Simulation summary

tetragonal SrCu$_{2}$Si$_{2}$ [I4/mmm] by DFT-LDA → electronic density of states near the Fermi level (within about 0.2 eV) 0.315 states/eV per atom